compound; system; functional; remark; harmonic ν_max of H [1/cm]; net charge on H by Bader partitioning [e]
H interstitial in amorphous In-Hf-Zn-O (In:Hf:Zn = 3:1:2); charge: -1, H–Zn bond: 1.53 Å, nearest O to H: 2.50 Å; r²SCAN; "a learned potential made the glass; this method's wavenumbers just missed their lab check"; 1884; -0.38
a-Sn-Zn-O (Sn:Zn = 1:1) containing an H_i defect; charge: -1, H–Sn bond: 1.73 Å, nearest O to H: 2.50 Å; r²SCAN; "a learned potential made the glass; this method's wavenumbers just missed their lab check"; 1839; -0.38
an O vacancy holding one H in amorphous In2O3 (in cells of 150 atoms); charge -1, with H bonded to In at 1.93 Å, In at 2.02 Å, In at 2.44 Å, and 2.52 Å from the nearest O; r²SCAN; "a learned potential made the glass; this method's wavenumbers just missed their lab check"; 1280; -0.50
O vacancy filled by one H in amorphous In-Al-Zn oxide, In:Al:Zn atomic ratio 3:1:2; charge +1, H coordinated by 2 In (1.80 Å, 2.18 Å), nearest-neighbour O of H at 2.59 Å; r²SCAN; "a learned potential made the glass; this method's wavenumbers just missed their lab check"; 1502; -0.42
a-In-Si-O (In:Si = 14:1) containing an H_i defect; charge -1, H coordinated by 2 In (1.74 Å, 2.45 Å), nearest-neighbour O of H at 2.35 Å; r²SCAN; "a learned potential made the glass; this method's wavenumbers just missed their lab check"; 1739; -0.39
interstitial H in amorphous In-Si-Zn oxide (In:Si:Zn = 3:1:2); charge -1, with H bonded to Zn at 1.56 Å, Zn at 1.86 Å, Zn at 1.98 Å, and 2.28 Å from the nearest O; r²SCAN; "a learned potential made the glass; this method's wavenumbers just missed their lab check"; 1808; -0.39